With OFR2, we obtain for sodium on the zirconium site in C1 Ru3 Zr1 [Pm3̄m] (site fraction 1/8) (remark: doubtful: it includes the strain energy of another functional's geometry) a substitutional energy of 3.48 eV. Calculations on cobalt on the nickel site in Ag1 In1 Ni4 [F4̄3m] (site fraction 1/16) with PET-OMat-S (machine-learned potential) yield a substitutional energy of 0.37 eV. Calculations on Cd substituting for In in ScZr9In2 [P4/mmm] (1 in 8) with GGA-PBEsol yield a substitutional energy of 0.62 eV. With PET-OMAD-S (machine-learned potential), we obtain for rubidium on the potassium site in KICl₂ (potassium dichloroiodate(I)) [P6₃/mmc] (site fraction 1/8) a substitutional energy of -0.07 eV. With GGA-PBEsol, we obtain for niobium on the tantalum site in Mg1 Ni2 Ta1 [P4/mmm] (site fraction 1/8) a substitutional energy of 0.22 eV. Calculations on In substituting for Mo in MoP [P3m1] (1 in 18) with r²SCAN+rVV10 yield a substitutional energy of 4.22 eV. With r²SCAN+rVV10, we obtain for Sr substituting for Ba in BaV3O8 [P21/m] (1 in 4) (remark: doubtful: it includes the strain energy of another functional's geometry) a substitutional energy of 0.57 eV. Calculations on palladium on the magnesium site (3-fold site) in low-pressure magnesium boron nitride (site fraction 1/24) with HSE06 yield a substitutional energy of 3.61 eV. With GGA-PBEsol, we obtain for tantalum on the manganese site in L12 MnPt₃ [Pm3̄m] (site fraction 1/8) (remark: doubtful) a substitutional energy of -2.04 eV. With LDA, we obtain for titanium on the tantalum site in Mo1 P3 Ta1 W1 [R3] (site fraction 1/4) (remark: doubtful: it includes the strain energy of another functional's geometry) a substitutional energy of -0.75 eV. Calculations on boron on the gallium site (next to 4 As) in Al4 As5 Ga2 Sb1 [R3] (site fraction 1/8) with PET-MAD-S 1.6+D3(BJ) (machine-learned potential) yield a substitutional energy of 1.92 eV. With r²SCAN, we obtain for selenium on the sulfur site (site 1 of 3) in hexagonal gallium sesquisulfide (site fraction 1/18) a substitutional energy of 0.28 eV. With LDA, we obtain for Bi substituting for S in In2S3 [R-3c] (1 in 18) (remark: doubtful: it includes the strain energy of another functional's geometry) a substitutional energy of 2.64 eV. With r²SCAN+D3(BJ), we obtain for antimony on the silicon site in O5 Si1 Ti1 Zn1 [Cc] (site fraction 1/4) (remark: doubtful: it includes the strain energy of another functional's geometry) a substitutional energy of 6.79 eV. Calculations on carbon on the nitrogen site (next to 4 Al) in Al3 Ga4 N3 P4 [Cm] (site fraction 1/9) with r²SCAN+D3(BJ)-ATM yield a substitutional energy of 2.30 eV. Calculations on Ti substituting for Zr (next to 2 Nb and 6 Rh) in Zr6NbRh5 [C2/m] (1 in 12) with optB88-vdW (remark: doubtful: it includes the strain energy of another functional's geometry) yield a substitutional energy of 0.13 eV. With LDA, we obtain for chromium on the titanium site in Ag2 Cu1 S4 Ti1 [I4̄2m] (site fraction 1/4) (remark: doubtful: it includes the strain energy of another functional's geometry) a substitutional energy of 1.73 eV. With r²SCAN, we obtain for Sn substituting for Au in NbAu2 [P6/mmm] (1 in 18) (remark: doubtful) a substitutional energy of 1.06 eV. With r²SCAN, we obtain for Cd substituting for Zn (site 1 of 5) in IrZn15 [P-6m2] (1 in 45) a substitutional energy of 0.46 eV. With MACE-MPA-0 (machine-learned potential), we obtain for aluminum on the zinc site in Rh1 Sn1 Zn1 [F4̄3m] (site fraction 1/8) a substitutional energy of -0.69 eV. With MACE-MPA-0+D3(BJ) (machine-learned potential), we obtain for phosphorus on the selenium site (7-fold site) in Rb2 Se4 Sn2 Sr1 [C2/m] (site fraction 1/12) a substitutional energy of 1.94 eV. Calculations on hafnium on the zirconium site (next to 4 Au, 4 In and 4 Zr) in Au2 In1 Zr3 [P4/mmm] (site fraction 1/12) with GGA-PBEsol yield a substitutional energy of 0.22 eV. Calculations on tin on the silicon site in La1 Rh1 Si1 [P2₁3] (site fraction 1/8) with r²SCAN+SOC (remark: doubtful: it includes the strain energy of another functional's geometry) yield a substitutional energy of 0.79 eV. Calculations on zinc on the cadmium site (site 2 of 2) in Cd5 Hg1 Se6 [P31m] (site fraction 1/15) with LDA (remark: doubtful: it includes the strain energy of another functional's geometry) yield a substitutional energy of -0.05 eV.